Computed values

PBEsol gives Ti5Mn4Al (P4/mmm) a bulk modulus of 168 GPa.
r2SCAN predicts that Fe2MnGe (P4/mmm) has a bulk modulus of 168 GPa.
r2SCAN gives Hf2Ni6Al5 (No. 200) a bulk modulus of 168 GPa.
r²SCAN+U gives LuNiO2 (No. 11) a bulk modulus of 135 GPa.
r²SCAN+rVV10 predicts that Sr6Sn2NF (No. 225) has a bulk modulus of 43 GPa.
r2SCAN gives Ni4RhIn (No. 156) a bulk modulus of 175 GPa.
r2SCAN predicts that Tl3LuCd4Zn6Mn2Sc2S18 (No. 10) has a bulk modulus of 62 GPa.
r²SCAN+U gives Ni6O7 (No. 2) a bulk modulus of 174 GPa.
r2SCAN predicts that PbTi11N11 (P4/nmm) has a bulk modulus of 119 GPa.
r2SCAN gives Mn2NiGa (No. 225) a bulk modulus of 127 GPa.
r2SCAN predicts that Ba3Fe4Zn2As4P2 (No. 139) has a bulk modulus of 61 GPa.
r2SCAN gives Mn4Pt2Cu2N (No. 123) a bulk modulus of 148 GPa.
r2SCAN gives CuCo2Se2 (P-4m2) a bulk modulus of 74 GPa.
r2SCAN predicts that perovskite CaNiH3 has a bulk modulus of 101 GPa.
r2SCAN gives Mn2Ag (No. 139) a bulk modulus of 94 GPa.
r2SCAN predicts that CuHgFeS3 (C2) has a bulk modulus of 72 GPa.